compound	symmetry	method	result
Pd$_{2}$Ca$_{2}$Sb	C2/c	r2SCAN	average Bader charge of Ca 1.38 e; average Bader charge of Pd -1.01 e; average Bader charge of Sb -0.74 e
Ga$_{2}$BaSe$_{4}$	Cccm	r2SCAN+rVV10	average Bader charge of Ba 1.50 e; average Bader charge of Ga 1.08 e; average Bader charge of Se -0.92 e